[EAM (force field)] Pd2Au (C2/c, #15): mean atomic volume = 15.5 A^3/atom
[r2SCAN+rVV10] hexagonal GST-147, +1.5% axial strain in the [11-20] direction: mean atomic volume = 31.8 A^3/atom
[DFT (PBEsol)] CuAgGe4P6 (Cm): mean atomic volume = 19.8 A^3/atom
[HSE06 hybrid DFT] Zr6WPt (I4/mmm), -0.8% uniaxial strain along [110]: mean atomic volume = 20.6 A^3/atom
[r2SCAN+rVV10] IrCuMg4 (P4/mmm, #123): mean atomic volume = 19.9 A^3/atom
[PET-OMAD-S (machine-learned potential)] Lu2Al2GaN5 (R-3m, #166): mean atomic volume = 10.3 A^3/atom
[HSE06 hybrid DFT] Pb4Sn2S3Se3 (C2/m, #12): mean atomic volume = 27.3 A^3/atom
[PET-OMat-S (machine-learned potential)] MgZn5S4Se2 (P3m1, #156): mean atomic volume = 21.8 A^3/atom
[r2SCAN+rVV10] Hg7S2Se3Te2 (R3m): mean atomic volume = 29.6 A^3/atom
[MACE-MPA-0 (machine-learned potential)] Mg3ZnSi2O8 (Cm, #8), +1% axial strain in the [001] direction: mean atomic volume = 9.1 A^3/atom
[HSE12s] chalcopyrite ZnSiP2 (I-42d): mean atomic volume = 19.1 A^3/atom
[r2SCAN meta-GGA] SrPtGa2 (R-3m, #166): mean atomic volume = 22.3 A^3/atom
[r2SCAN+SOC] YHf2Ir2 (Fmmm, #69): mean atomic volume = 21.6 A^3/atom
[HSEsol] TiRu4Zn2Ge (P4/mmm): mean atomic volume = 13.2 A^3/atom
[HSE06 hybrid DFT] BaLa2Pt (R3m, #160): mean atomic volume = 42.1 A^3/atom
[PET-OMAD-S (machine-learned potential)] AgZnGaS3 (Cm, #8): mean atomic volume = 20.4 A^3/atom
[MACE-MPA-0 (machine-learned potential)] HfSnO4 (C2/c, #15), (100) in-plane biaxial strain of -0.75%: mean atomic volume = 11.5 A^3/atom
[DFT (PBEsol)] Ga2Al4P3Bi3 (P-4m2, #115): mean atomic volume = 25.5 A^3/atom
[r2SCAN+rVV10] AuZn5 (P-62m, #189): mean atomic volume = 14.3 A^3/atom
[DFT (PBEsol)] K2GaF5 (P4/mmm, #123): mean atomic volume = 17.0 A^3/atom
[HSE06 hybrid DFT] Pb2Cd2SSe3 (Pm, #6): mean atomic volume = 25.4 A^3/atom
[WC] Zn6HgS6Se (R3m, #160): mean atomic volume = 20.9 A^3/atom
[HSE06 hybrid DFT] Sc7In (Fm-3m, #225): mean atomic volume = 24.5 A^3/atom
[r2SCAN meta-GGA] Ga2Al3P4As (Imm2, #44), (010) in-plane biaxial strain of -2.4%: mean atomic volume = 20.2 A^3/atom
[r2SCAN meta-GGA] CdHg2S3 (P3m1, #156): mean atomic volume = 25.8 A^3/atom
[DFT (PBEsol)] Pb2TiSiO6 (P4/mmm, #123): mean atomic volume = 11.2 A^3/atom
[HSE06 hybrid DFT] SrLa2Se3 (P-3m1, #164): mean atomic volume = 28.9 A^3/atom
[r2SCAN meta-GGA] MoNiAl2 (Fm-3m), +1% biaxial strain in the (001) plane: mean atomic volume = 13.5 A^3/atom
[r2SCAN+D3(BJ)-ATM] Rb2HOCl (P21/m, #11): mean atomic volume = 23.7 A^3/atom
[DFT-LDA] AlB2 (aluminum diboride) (P6/mmm, #191): mean atomic volume = 8.3 A^3/atom
[HSE06 hybrid DFT] FeCoNi2 (P4/mmm), +1% biaxial strain in the (001) plane: mean atomic volume = 11.5 A^3/atom
[AM05] Ba2ZnSeO6 (Fm-3m, #225): mean atomic volume = 12.6 A^3/atom